wurtzite AlN with Cr on 50% of the cation sites, stress-free, one quasi-random Al24Cr24N48 cell by LDA (remark: not checked against measurements; an electronic state is unsure) => unit-cell parameter a 3.111 Å, c-axis lattice constant 4.809 Å